DFT results

PET-OMAD-S+D3(BJ) (machine-learned potential) run on KBiSSe (R3m), (11-20) surface, 6.2 Å film finished: surface energy σ = 0.81 J/m²
MS-PBEl run on Ba2GeO4 (I4/mmm), (001) surface, 6.5 Å film (remark: doubtful: it includes the strain energy of another functional's geometry) finished: surface energy σ = 0.22 J/m²
HSE12s run on Au2In (I4/mcm), (101) surface, 11.4 Å film (remark: doubtful: it includes the strain energy of another functional's geometry) finished: surface energy σ = 0.74 J/m²
DFT-LDA run on (010) orthorhombic NiRu4 surface (Immm), slab thickness = 7.4 Å (remark: doubtful: it includes the strain energy of another functional's geometry) finished: surface energy σ = 3.60 J/m²
HSE06 hybrid DFT run on (11-20) trigonal IO6PbSc surface (P312), slab thickness = 8.1 Å (remark: doubtful: it includes the strain energy of another functional's geometry) finished: surface energy σ = 0.99 J/m²
DFT (PBEsol) run on (100) tetragonal GeNiZr4 surface (I422), slab thickness = 9.7 Å finished: surface energy σ = 2.22 J/m²
HSE06 hybrid DFT run on (110) Heusler Pd2SnTi surface, slab thickness = 4.5 Å (remark: doubtful: it includes the strain energy of another functional's geometry) finished: surface energy σ = 1.34 J/m²
r2SCAN meta-GGA run on (010) monoclinic InScSe3Zn surface (P21/m), slab thickness = 7.7 Å finished: surface energy σ = 0.43 J/m²
HSE06 hybrid DFT run on Y6NiBr10 (P-1), (010) surface, 8.1 Å film finished: surface energy σ = 0.08 J/m²
r2SCAN meta-GGA run on HfCoNiIn (F-43m), (110) surface, 4.4 Å film (remark: doubtful) finished: surface energy σ = 1.83 J/m²
Stillinger-Weber (force field) run on (11-20) rhombohedral HgSeTe4Zn4 surface (R3m), slab thickness = 8.6 Å finished: surface energy σ = 0.64 J/m²
r²SCAN+rVV10 run on (0001) hexagonal Co2Sn3 surface (P63/mmc), slab thickness = 6.3 Å finished: surface energy σ = 1.00 J/m²
DFT (PBEsol) run on (100) tetragonal Hg3SeTe2 surface (I-4m2), slab thickness = 4.5 Å finished: surface energy σ = 0.15 J/m²
r2SCAN meta-GGA run on LaTiO3 (C2/m), (001) surface, 17.5 Å film finished: surface energy σ = 1.52 J/m²
DFT (PBEsol) run on CoNiSi (Pnma), (110) surface, 7.3 Å film finished: surface energy σ = 2.69 J/m²
N12 run on (100) tetragonal Se2TeZn3 surface (I-4m2), slab thickness = 4.1 Å (remark: doubtful: it includes the strain energy of another functional's geometry) finished: surface energy σ = 0.18 J/m²
HSE03 run on (110) tetragonal Ag3Cu surface (P4/mmm), slab thickness = 8.0 Å (remark: doubtful: it includes the strain energy of another functional's geometry) finished: surface energy σ = 0.92 J/m²
SevenNet-l3i5+D3(BJ) (machine-learned potential) run on (11-20) trigonal CF2N2Sr2 surface (P-3m1), slab thickness = 4.0 Å finished: surface energy σ = 0.61 J/m²
r2SCAN meta-GGA run on Sr4Te3 (R-3m), (11-20) surface, 11.5 Å film finished: surface energy σ = 0.57 J/m²
DFT-LDA run on (110) cubic CrIrTi2 surface (Fm-3m), slab thickness = 8.6 Å (remark: doubtful: it includes the strain energy of another functional's geometry) finished: surface energy σ = 3.03 J/m²
r2SCAN meta-GGA run on (110) monoclinic Bi2In3Sr2 surface (C2/m), slab thickness = 9.5 Å (remark: doubtful: it includes the strain energy of another functional's geometry) finished: surface energy σ = 0.35 J/m²
SevenNet-0 (machine-learned potential) run on CaNi2P4 (Fddd), (100) surface, 3.8 Å film finished: surface energy σ = 0.55 J/m²
r²SCAN+SOC run on (110) tetragonal In2TaTi3 surface (P4/mmm), slab thickness = 7.0 Å finished: surface energy σ = 1.76 J/m²
DFT (PBEsol) run on Ba2Ti3Se8 (C2/m), (110) surface, 6.6 Å film finished: surface energy σ = 0.30 J/m²